DFT results

* Ti3VRu4 [P4/mmm], on the lattice of Ti3VFe4: GGA-PBEsol mean NN distance 2.506 Å, mean radius of the first coordination shell around the ruthenium site 2.615 Å